Computed values

Crystal  Case  Functional  Remark  QTAIM charge of Kr [e]  Largest shift in position of a host atom [Å]  Strain energy of the glass network [eV]
glassy MgSiO3  one Kr atom, lowest-energy interstitial site of one cell, centre 2.3 Å from the nearest pristine host atom, shortest contact with the host Kr···O 2.71 Å, static configuration  r²SCAN+rVV10  a learned potential made the glass  -0.01  0.53  0.54